Simulation summary

AlN, Be atom occupying an Al lattice site adjacent to a missing N atom, charge +1, spin 1/2, about Cs symmetry, nucleus: Be with 3 N at 1.70 Å, part of the defect, 3.61 Å from the atom with the most spin | DFT-HSE06 | smallest-magnitude principal ⁹Be hyperfine value -0.39 MHz | ⁹Be hyperfine tensor principal value intermediate in absolute size 0.94 MHz | principal ⁹Be hyperfine coupling largest in magnitude 0.97 MHz
β-Ga2O3 (C2/m), Be on Ga's site next to interstitial Li, charge +1, spin 1/2, on the Ga site with 4 O at a mean 1.84 Å, about Cs symmetry, nucleus: Be with 3 O at 1.56 to 1.58 Å and 1 Li at 2.34 Å, part of the defect, 2.74 Å from the atom with the most spin | DFT-HSE06 | smallest-magnitude principal ⁹Be hyperfine value -0.46 MHz | ⁹Be hyperfine tensor principal value intermediate in absolute size 0.75 MHz | principal ⁹Be hyperfine coupling largest in magnitude 0.91 MHz